Simulation summary

We ran r2SCAN on WSnO4 [Pnna] (+2.4% biaxial strain in the (010) plane, other dimensions held) and found that its average nearest-neighbor distance ⟨d_NN⟩ is 1.900 Å, its shortest Sn–X distance (X in the first shell) is 2.193 Å and its maximum first-shell bond length around tin is 2.396 Å. When PbSiGe2 [#115] is calculated with r2SCAN, the formation energy from the elements is 0.20 eV per atom.